Crystal & Symmetry & System & Method & Remark & Result \\
\hline
orthorhombic Mo$_2$C & No. 60 & lithium substituting for molybdenum & r2SCAN meta-GGA & - & Bader charge on Li 0.86 e; magnetic moment on the Li atom 0 μ_B; relaxation volume -1.8 Å³; minimum Li-C distance 2.09 angstrom \\
Ta4N3 & I4/mmm & Li on Ta's site, vacancy-ordered rock-salt structure, the lowest of the inequivalent sites & r2SCAN meta-GGA & - & Bader charge on Li 0.89 e; magnetic moment on the Li atom 0 μ_B; relaxation volume -2.6 Å³; minimum Li-N distance 2.15 angstrom \\
substitutional Li on the Nb site in amorphous NbN & - & unweighted average over sites & r2SCAN meta-GGA & a learned potential made the glass & Bader charge of Li 0.88 e; Bader atomic volume of Li 3.0 Å³; local magnetic moment of Li 0 μ_B; NN distance around Li 2.08 angstrom \\
monoclinic HfO$_2$ & - & lithium interstitial paired with yttrium substituting for hafnium, charge 0, atom: Li with 5 O at 1.82 to 2.15 Å and 3 Hf at 2.43 to 2.85 Å, part of the defect & r2SCAN meta-GGA & - & Li Bader charge q (ground state) 0.82 e \\